DFT results

r²SCAN predicts that CaHfIrAl (F-43m) has a volume per atom of 17.8 Å³/atom.
r²SCAN predicts that AuIn2Sn2Sb (R-3m) (remark: doubtful) has a density of states within about 0.2 eV of the Fermi energy of 0.383 states/eV per atom.
GGA-PBEsol predicts that Y2Se3 (C2/m) (remark: without LO-TO splitting) has a highest phonon wavenumber at q = 0 (without LO–TO splitting) of 222 cm-1.
GGA-PBEsol predicts that LiBSnO4 (I-4) has a c33 of 102.6 GPa, a c44 of 47.48 GPa, a Hill-averaged Poisson ratio of 0.284, a longitudinal acoustic velocity (polycrystalline average) of 5.629 km/s, a S-wave velocity of the polycrystalline material of 3.089 km/s and a Debye temperature derived from elastic moduli of 459.5 K.
LAK gives HfSe (I4_1md) a volume per atom of 19.8 Å³/atom.
r²SCAN predicts that HfTi3Ga2N2 (P3m1) has a density of states within about 0.2 eV of the Fermi energy of 0.374 states/eV per atom.
MACE-MPA-0 (machine-learned potential) predicts that AgGe2P3 (Cm) has a volume per atom of 20.9 Å³/atom.
r²SCAN predicts that Li2PdSb (F-43m) has a volume per atom of 16.0 Å³/atom.